Simulation summary

formula & system & functional & remark & IR band intensity per simulation cell (electric field along the surface normal) [km/mol] \\
\hline
otherwise H-covered Si(110) & band of the bend of SiH bonded to Ge and two Si (2 modes per cell) at the reacting site before the step Cl* + H* → HCl(g) (at two bonded surface atoms (Ge-Cl and Ge-H)), 1.3 nm² cell & GGA-PBEsol & not checked against measurements & 1.3 \\
α-cristobalite SiO2(101) with 4.9 NH2 per nm² & band of the antisymmetric deformation of CH3 bonded to C (mixed with the scissor of CH2 bonded to C and N; antisymmetric deformation of CH3 bonded to N; 7 modes per cell) at the reacting site after the step N-H* + Hf(NEtMe)4 → N-Hf(NEtMe)3* + HNEtMe, 1.6 nm² cell & r2SCAN+rVV10 & not checked against measurements; one of several forms of this termination; the product may have lower forms & 6.6 \\